Computed values

zinc-blende AlAs [F-43m], C on As's site next to a vacancy of As, charge +2, atom: C with 4 Al at 1.95 to 2.05 Å, part of the defect; r2SCAN meta-GGA; QTAIM atomic charge of C in the ground state: -2.79 e
WN [Pm-3m], Cl migration by the interstitial mechanism, at rest Cl takes a site of N and pushes that atom out, under 1 bar each of HCl and H2, as if the solution stayed dilute and no compound formed; r2SCAN + harmonic transition-state theory (remark: not checked against measurements; the lowest interstitial has a host atom off its site, which may take a high barrier to reach; in the undisturbed crystal it would dissolve less, bind to vacancies much more strongly and perhaps move faster; one saddle of the network is mostly a move of host atoms, with an assumed prefactor; a lower path may have been missed); log10 permeability in atoms/(m·s) at 100 °C: -114.7; log10 permeability in atoms/(m·s) at 400 °C: -56.3; log10 permeability in atoms/(m·s) at 800 °C: -29.1
wurtzite AlN [P63mc], Hf on Al's site next to Zr on Al's site, charge -1, spin 1/2, about Cs symmetry, nucleus: Hf with 5 N at 2.08 to 2.86 Å, part of the defect, 2.78 Å from the atom with the most spin; PBEsol on HSE06 geometries (remark: hardly checked against measurements for such a metal; the isotropic part lacks core polarization); isotropic component of the ¹⁷⁷Hf hyperfine tensor: 22.8 MHz; ¹⁷⁷Hf dipolar HFC A_dip (A∥ = A_iso + 2A_dip): 13.7 MHz
monoclinic hafnia, tantalum-zirconium pair (TaHf–ZrHf), charge 0, spin 1/2, about C1 symmetry; PBEsol on HSE06 geometries; integrated spin density summed over all Hf sites: 0.12 electrons; integrated spin density summed over all O sites: 0.29 electrons; integrated spin density summed over all Ta sites: 0.54 electrons; integrated spin density summed over all Zr sites: 0.05 electrons
pre-reaction complex of the gas-phase protolysis NbBr5 + (CH3)3CNH2 → Nb((CH3)3CNH)Br4 + HBr, singlet; ωB97M-V//ωB97X-D3(BJ) (remark: not checked against measurements); ΔH_298 with respect to the isolated reactants: -113.8 kJ mol⁻¹
hexagonal gallium nitride, lithium-lithium pair (Li_{Ga}–Li_{i}), charge +1, spin 1, about Cs symmetry, nucleus: Ga with 4 N at 1.93 to 1.94 Å, 1.94 Å from the atom with the most spin; r2SCAN on HSE06 geometries; nuclear quadrupole coupling constant (NQCC) of gallium-69: 12.1 MHz; Voronoi spin population of the atom: -0.008 electrons
C [Fd-3m], Cd on C's site, charge 0, spin 1, about C3v symmetry, nucleus: C with 3 C at 1.49 Å and 1 Cd at 1.89 Å, 3.15 Å from the atom with the most spin; r2SCAN on HSE06 geometries; Voronoi spin population of the atom: 0.001 electrons
bare (101) surface of anatase TiO2, Si atom (bonded to 2 N and 2 C) of intact adsorbed SiMe2(NMe2)2, coverage 0.86 per nm²; PBEsol ΔSCF on r2SCAN+rVV10 geometries (remark: its lab check passed, but had no case like this); binding energy Eb of the silicon 2p3/2 level with respect to the vacuum level of the surface without adsorbates (calibrated to one measured line): 106.89 eV